Calculated properties

| Formula | Space group | Case | Functional | Remark | Result |
|---|---|---|---|---|---|
| InAl7N8 | Cm | interstitial Pt, an ordered alloy | r2SCAN with HSE06 band edges | a further charge may be stable; a lower state may be missing | q_max (stable charge states) 4 e; lowest stable defect charge state 0.00 e |
| reaction of the OH⁻ anion with SiF3–OSiH3 (model compound for SiO2) that cleaves the Si–O linkage in water | - | 4 extra explicit H2O, [etchant] = 1 M, associative pathway | ωB97M-V/C-PCM//B3LYP-D4 | this method missed its lab check | activation free energy at 25 °C (largest rise from the reactants or any earlier minimum) 66.4 kJ mol⁻¹; log10 of the pseudo-first-order Eyring rate constant per bond in s⁻¹ at 25 °C and 1 mol/L etchant 1.2 |
| diamond cubic Si | Fd-3m | Au on Si's site next to Bi on Si's site, charge +1, spin 3/2, about C3v symmetry, nucleus: Si with 4 Si at 2.34 to 2.36 Å, 3.91 Å from the atom with the most spin, mean of 6 alike | r2SCAN on HSE06 geometries | the ground state is unsure | Voronoi atomic spin population ρ 0.037 electrons |
| amorphous Ga2O3 | - | Ga atom (bonded to 4 O; 2.66 Å from the defect) at an O vacancy holding two H (charge 0; as two H on metals; the missing O was bonded to 3 Ga; nearest metals Ga at 1.9 Å, Ga at 2.2 Å, Ga at 2.6 Å, Ga at 2.7 Å and Ga at 2.9 Å) | r²SCAN | not checked against measurements; a learned potential made the glass; with the core hole its sign may differ | initial-state contribution to the Ga 1s binding energy shift from the average over Ga atoms in the defect-free film 0.43 eV; initial-state ΔBE(Ga 1s) vs. the same atom without the defect 0.22 eV |
| single Hf atom on free-standing ML 1H-WSe2 with an in-plane Se divacancy, both vacancies in the top face at adjacent sites | - | - | RPBE on r2SCAN+rVV10 geometries | not checked against measurements; leaving the opening costs more | E_a for penetration of the sheet from above, from the landing site 4.22 eV; energy barrier for penetration through the sheet from below, measured from the landing site 0.70 eV |
| a-In–Ga–Zn–O with cation ratio In:Ga:Zn = 2:1:3 | - | In atom (bonded to 5 O; 3.55 Å from the defect) at interstitial H (charge -1; as H on metal; nearest metals In at 1.9 Å, In at 2.5 Å, In at 2.5 Å, Zn at 2.5 Å and Ga at 2.7 Å) | HSE06 on r2SCAN geometries | such values missed their lab check, which had only other elements; a learned potential made the glass; usually not the lowest form at this charge | ¹¹⁵In quadrupole coupling C_Q (eQV_zz/h) 293 MHz |
| Cl on O's site in amorphous In-Ga-Zn oxide (In:Ga:Zn = 5:1:3) | - | charge +1, as a chloride ion, with Cl bonded to In at 2.49 Å, Zn at 2.66 Å, Zn at 2.79 Å, In at 2.79 Å, In at 2.84 Å | r²SCAN | a learned potential made the glass | ω_max of the defect (harmonic, host fixed) 261 1/cm; Bader charge q_Bader of that Cl -0.64 e |
| bare MgO(100) | - | C atom (bonded to 2 F and C, and to O of the surface) of intact adsorbed hexafluorobutadiene, coverage 0.71 per nm² | r2SCAN+rVV10 | at best metastable, as a reacted form is lower | length of the shortest carbon–fluorine bond 1.41 Å; max. C-F bond distance 1.44 Å; C–C bond length 1.46 Å; length of the C-O bond to the substrate 1.35 Å; perpendicular height above the outermost heavy atom of the adsorbate-free substrate 1.6 Å |
| Ir | Fm-3m | cleavage through a sheet of Li on Ir sites in the (111) plane, 3.91 Li per nm² or 1 per 4 primitive cells of the plane, neutral cell, cut between atomic planes 2.22 Å apart | r²SCAN | this method missed its lab check | change in relaxed work of separation per Li atom (bulk-to-surface segregation energy, negative if embrittling) 0.01 eV; relative change in relaxed W_sep vs. the pure crystal 0.2 % |
| reaction Si3H8* → SiH3SiH2SiH2* + H* on Ru/Si-terminated CsCl-type RuSi(110) with 6.2 CO per nm² preadsorbed | - | 0.97 nm² surface supercell | optB88-vdW//rev-vdW-DF2 | the same calculation in rev-vdW-DF2 missed its lab check on clean surfaces' barriers | activation energy of the reverse reaction from the separately adsorbed products 0.97 eV; E_TS relative to the gas-phase reactant -0.50 eV; transition-state energy relative to that on the clean surface, both referenced to the gas phase 2.32 eV |
| F-43m InAs containing 2.8×10²⁰ cm⁻³ of Pb_In defects (1.56% of In sites) | - | non-SOC calculation, ordered array of charge-neutral dopants, undoped r2SCAN+rVV10 cell parameters | TASK on r2SCAN geometries | not checked against measurements; dopant states pin the Fermi level, so the carrier count is an estimate | Pb character at the bottom of the conduction band 8.2 %; exchange splitting of the conduction band minimum (minority minus majority spin) 0.099 eV |
| HfZrO4 | Pc | Ga-F pair (GaHf–FO), polar orthorhombic phase, Hf and Zr in alternate (001) planes, charge -1, spin 1/2, on the O site with 2 Hf and 1 Zr at a mean 2.11 Å, about C1 symmetry, nucleus: O with 2 Zr at 2.07 to 2.14 Å and 1 Hf at 2.10 Å, 2.77 Å from the atom with the most spin | PBEsol on HSE06 geometries | this charge is never the stable one | a_iso(¹⁷O) -33.8 MHz; axial component of the ¹⁷O hyperfine tensor, (A∥ − A_iso)/2 -3.24 MHz; C_Q(¹⁷O) 1.02 MHz; Voronoi atomic spin population ρ 0.045 electrons |
| bare wurtzite ZnO(10-10) | - | O atom (bonded to H and C; donating an H bond to O) of intact adsorbed HCOOH, coverage 0.75 per nm² | r2SCAN+rVV10 | at best metastable, as a reacted form is lower | O-H bond distance 0.98 Å; O-C bond distance 1.46 Å; H···O distance of the donated hydrogen bond 2.18 Å; perpendicular height above the outermost heavy atom of the adsorbate-free substrate 1.7 Å |
| aqueous Ge–H oxidation of germanium, modeled as a GeH(GeH3)2-H cluster, with Cl2 as the oxidant | - | concerted oxidation with 3 additional explicit waters, etchant concentration 1 mol L⁻¹ | r2SCAN-D4/SMD//B3LYP-D4 | this method missed its lab check; no saddle was found, so a constrained structure stands in for it | Gibbs energy of the transition state relative to the separated reactants (Ge-Cl forms, H-O forms, Ge-H breaks, Cl-Cl breaks and H transfer, 25 °C) 33.0 kJ/mol |
| low-cristobalite SiO2(101) carrying 4.9 single (Q³) SiOH groups per 100 Å² | - | reaction O-Ta(NMe2)2(OH)2* + H2O → O-Ta(NMe2)(OH)3* + HNMe2 (co-reactant's ligand exchange; following O-H* + Ta(NMe2)5 → O-Ta(NMe2)4* + HNMe2 and then O-Ta(NMe2)4* + H2O → O-Ta(NMe2)3(OH)* + HNMe2 and then O-Ta(NMe2)3(OH)* + H2O → O-Ta(NMe2)2(OH)2* + HNMe2; the grafted Ta is bonded to one O and one OH of the surface), 1.63 nm² surface cell | rev-vdW-DF2//r2SCAN+rVV10 | not checked against measurements | adsorption energy prior to reaction (negative values indicate binding) -0.74 eV; E(separated products) − E(separated reactants) -0.08 eV; reaction energy at the best site found, after byproduct desorption and relative to the separated reactants -0.38 eV; energy of the adsorbed products relative to the separated reactants, prior to desorption -1.35 eV; energy of desorption of the volatile reaction product 1.28 eV |
| clean Ru(0001) | - | band of the Mo-F stretch of F bonded to Mo and Ru (mixed with the skeletal bend at Mo bonded to five F and three Ru; skeletal bend at Ru bonded to F and 9 Ru; the lower in wavenumber of 2 such; one mode per cell) at the reacting site after the step MoF6 → MoF5* + F*, 1.0 nm² supercell | rev-vdW-DF2 | such values missed their lab check in r2SCAN+rVV10; the product may have lower forms | harmonic frequency ω 378 1/cm |
| Ge4Se3S | P-1 | Sn substituting for Se (SnSe), chemically ordered alloy, 2i position with 3 germanium neighbours averaging 2.57 Å away, growth most favourable to incorporation there, tin and selenium chemical potentials of -0.47 and -0.48 eV with respect to their elemental values | r2SCAN+rVV10 with HSE06 band edges | not checked against measurements | formation energy at the VBM for charge state +4 1.19 eV; formation energy at the VBM for charge state +3 1.47 eV; formation energy at the VBM for charge state +2 1.61 eV; formation energy at the VBM for charge state +1 2.05 eV; formation energy at the VBM for charge state 0 2.16 eV; formation energy with the Fermi level at midgap 2.16 eV |
| O2 adsorbed on bare GaSb(110) | - | coverage 0.63 per nm², intact | r2SCAN+rVV10 | a bond of the surface opens | length of the shortest adsorbate-to-surface O-Ga bond 1.98 Å; maximum change in O–O bond length upon adsorption 0.329 Å |
| Y-substituted wurtzite ZnO (cation-site fraction 12.5%) with compensating cation vacancies (cation-site fraction 6.25%) | - | zero stress, one Zn39Y6O48 special quasirandom structure (SQS), single-domain | HSE | not checked against measurements | stiffness coefficient C11 164 GPa; stiffness coefficient C12 92 GPa; stiffness coefficient C13 80 GPa; stiffness coefficient C33 179 GPa; stiffness coefficient C44 36 GPa |
| h-BN | - | Al substituting for B (AlB), M_tot = 0 μ_B at q = 0, M_tot = 1 μ_B at q = -1 | HSE | one charge is never the lowest (negative U); from an extrapolated curve; such values missed their lab check | Franck–Condon relaxation energy in charge state -1 after a vertical transition from charge state 0 1.14 eV |
| free-standing brookite TiO2 nanosheet with (111) faces and 4 cation layers | - | indexing cell 9.2 Å × 5.4 Å × 5.1 Å, H2O uptake of 7 per 74 Å² per side | one-shot HSE06 on r2SCAN+rVV10 orbitals and geometries | not checked against measurements; some molecules are loosely bound and turn easily; sensitive to the arrangement of H; one-shot gaps come out too wide in this compound; the k-mesh can miss a band edge | electron affinity χ (two-surface average) 3.31 eV; calculated VBM–CBM gap (counting any surface states) 4.4 eV |
| gas-phase reaction of Co(CH2CHCH2)(CO)3 with CH3CH(CH3)OH to form Co(CH3CH(CH3)O)(CO)3 by proton transfer and CH3CHCH2 elimination | - | - | transition-state theory with Eckart tunneling on r2SCAN-D4//ωB97X-D3(BJ) | the same calculation in ωB97M-V missed its lab check on rates; needs a change of spin, so may be far slower; another path, which needs no crossing of spins, may set the rate | log10 of the high-pressure rate constant k_∞ (cm³ molecule⁻¹ s⁻¹) on the triplet potential energy surface at T = 100 °C -32.9; log10 of the high-pressure rate constant k_∞ (cm³ molecule⁻¹ s⁻¹) on the triplet potential energy surface at T = 200 °C -28.9; log10 of the high-pressure rate constant k_∞ (cm³ molecule⁻¹ s⁻¹) on the triplet potential energy surface at T = 300 °C -26.3; log10 of the high-pressure rate constant k_∞ (cm³ molecule⁻¹ s⁻¹) on the triplet potential energy surface at T = 400 °C -24.4 |
| m-HfO2 | - | H-Sc pair (H(i)–Sc(Hf)), most stable configuration of each charge state | HSE | not checked against measurements | lowest principal value of the force dipole tensor at defect charge q = 0 (positive when it dilates the crystal) -2.1 eV; P_2 (q = 0), elastic dipole tensor eigenvalue with P_1 ≤ P_2 ≤ P_3 (positive for expansion) -0.2 eV; highest principal component of the elastic dipole tensor, P_max (charge state 0, positive for expansion of the host) 3.2 eV |
| monoclinic Hf0.5Zr0.5O2, space group P21/c, doped with strontium (6.25% of cation sites) and containing 3.12% compensating oxygen vacancies | - | lattice-matched to the polar phase's (001) plane under +2% biaxial strain, own minimum-energy orientation, cation disorder from a single Hf15Zr15Sr2O62 SQS | HSE06 on r2SCAN+rVV10 geometries | not checked against measurements | energy relative to the polar orthorhombic Pca2_1 film -62.4 meV per formula unit |
| InGaZnO4 (amorphous, quench rate = 3 K/ps) | - | O atom (bonded to 1 In and 2 Ga; 3.44 Å from the defect) at interstitial H (charge -1; as a hydroxyl; nearest metals Ga at 2.4 Å, Zn at 2.4 Å, In at 2.5 Å, In at 2.8 Å and Ga at 3.3 Å) | r²SCAN | such values missed their lab check; a learned potential made the glass; it may ionize in a larger cell; metals trap two of the electrons, and in HSE06 such forms are almost never as stable as charge +1; includes a lasting rearrangement of the glass | ¹⁷O QCC (C_Q) 4.58 MHz; EFG asymmetry parameter η 0.56 |
| hexagonal La2O3 | P-3m1 | interstitial Ta diffusion, path: the lowest for long-range travel within one plane, charge +2 | r²SCAN | a rival form or path lies close; the supercell may bias an open shell's anisotropy; not checked against measurements | dE_m/dε for in-plane biaxial strain, (001) plane (ε > 0 in tension) -72 meV/%; lower limit over orientations of the slope of hopping barrier versus tensile strain, uniaxial loading along [100] -47 meV/%; (∂E_m/∂ε)_max over orientations, uniaxial stress along [100], tension positive 16 meV/% |
| O monovacancy near the interface of ZnO(11-20) capped with amorphous Al2O3 | - | in ZnO, 2.3 Å from interface 1, bonded to 4 Zn atoms | HSE | one site in one model | spin-only total magnetic moment of the supercell, charge state 0 0.00 Bohr magnetons; closest Zn–Zn distance across the vacancy at charge 0 2.75 Å |
| rutile-structured TiO2 with 1 lead substituted for titanium and 2 interstitially incorporated hydrogen per 16 formula units | - | lowest-energy configuration found, relaxed to zero stress, space group P1, ideal rutile axes with a ≤ b, single domain at 0 K and constant strain | DFT-LDA | the same calculation in r2SCAN+rVV10 missed its lab check; the rutile cell can't hold a distortion that may lower it; the gap is narrow, which makes responses unsure; undoped rutile TiO2 comes out much too soft | dielectric constant along c between fields of ±1 MV/cm 149; P(1 MV/cm) − P(0) along c in the stiffer sense 12.04 μC/cm²; stored energy density U for a 1 MV/cm field in the less polarizable sense of the c axis 5.78 J/cm³; induced polarization at 1 MV/cm in the softer direction along the c axis 14.14 μC/cm²; energy storage density at 1 MV/cm in the softer direction along the c axis 7.16 J/cm³ |
| Y2O3 in non-crystalline form | - | one Ar atom, at one cell's bottleneck, in a ring of 5 Y and 5 O atoms, centred 1.91 Å from the nearest atom of the undisturbed glass, closest contact Ar to O 2.38 Å | rev-vdW-DF2 on r2SCAN+rVV10 geometries | not checked against measurements; a learned potential made the glass; bonds of the glass change | energy barrier for permeation from the gas phase to the highest saddle point on the most favourable path through the glass 3.07 eV; migration barrier from the lowest-energy site to the highest saddle point on the most favorable path through the glass 2.57 eV |
| WO3(001) (monoclinic, clean surface) | - | ordered monolayer of the carboxylic acid C7HF5O2 (R-COOH → RCOO* + H*, R = pentafluorophenyl, H* on a surface anion), 3.69 molecules/nm², 2 per cell | optB88-vdW on rev-vdW-DF2 geometries | not checked against measurements; protons moved, so the layer isn't quite the equation's product | grafting energy per molecule from the vapour onto the ungrafted surface (favourable when negative) -1.76 eV |
| SiH2Cl2 adsorbed on Si-terminated MnP-type RhSi(011) (axes b < a < c) precovered with 17.7 F per nm² | - | 1.58 nm² cell | rev-vdW-DF2 | this method missed its lab check on clean surfaces; the surface itself rearranges; the layer rearranges into a lower form than its reference; an adsorbed state may be short-lived; the layer has a lower arrangement that the search missed; may include a further rebuilding of the surface | adsorption energy (negative values indicate binding) -0.31 eV; change in adsorption energy relative to the clean surface (positive = weaker binding) 0.16 eV |
| bimolecular gas-phase exchange RhH(CO)4 + Ga(CH3)3 → Rh(CH3)(CO)4 + GaH(CH3)2 | - | - | ωB97M-V//ωB97X-D3(BJ) | not checked against measurements; a far lower saddle may exist | enthalpy of the singlet transition state relative to the separated reactants at 298 K 169.2 kJ mol⁻¹ |